Compound & Symmetry & System & Method & Remark & Result \\
\hline
cubic tantalum carbide (TaC) & No. 225 & dissolved Fe, chemical potentials bounded by the elemental phases or spontaneous vacancy formation, competing compounds not considered & optB86b-vdW on r2SCAN geometries & the same calculation in r2SCAN missed its lab check & equilibrium activation energy of diffusion by Ta vacancies, from its most stable site (Ta-rich) 7.44 eV; equilibrium activation energy of diffusion by C vacancies, from its most stable site (Ta-rich) 3.17 eV; equilibrium activation energy of diffusion by Ta vacancies, from its most stable site (C-rich) 6.84 eV; equilibrium activation energy of diffusion by C vacancies, from its most stable site (C-rich) 4.96 eV \\
trigonal tantalum hemicarbide (Ta$_{2}$C) & No. 164 & dissolved Nb, chemical potentials bounded by the elemental phases or spontaneous vacancy formation, competing compounds not considered & PBEsol on r2SCAN geometries & the same calculation in r2SCAN missed its lab check & equilibrium activation energy of diffusion by Ta vacancies, from its most stable site (Ta-rich) 8.79 eV; equilibrium activation energy of diffusion by Ta vacancies, from its most stable site (C-rich) 7.79 eV \\